At the G0W0@ωB97X-D3(BJ)//ωB97X-D3(BJ) level, gaseous SiCl2(C2H4) (name: dichloro(ethylene)silicon) (remark: not checked against measurements) shows an electron binding energy of occupied level 12, numbered downward from the highest with degenerate levels taken together of 20.1 eV, an electron binding energy of occupied level 13, numbered downward from the highest with degenerate levels taken together of 24.5 eV, an electron binding energy of occupied level 14, numbered downward from the highest with degenerate levels taken together of 25.4 eV and an electron binding energy of occupied level 15, numbered downward from the highest with degenerate levels taken together of 26.2 eV.
According to G0W0@ωB97X-D3(BJ)//ωB97X-D3(BJ), gaseous AsMe2(SiMe3) (name: dimethyl(trimethylsilyl)arsine) (remark: not checked against measurements) has an electron binding energy of occupied level 12, numbered downward from the highest with degenerate levels taken together of 22.0 eV, an electron binding energy of occupied level 13, numbered downward from the highest with degenerate levels taken together of 22.8 eV and an electron binding energy of occupied level 14, numbered downward from the highest with degenerate levels taken together of 23.2 eV.